Crystal & Space group & Theory & Enthalpy of formation [eV per atom] \\
\hline
LaAsS & Pnma, No. 62 & r²SCANh & -2.0 \\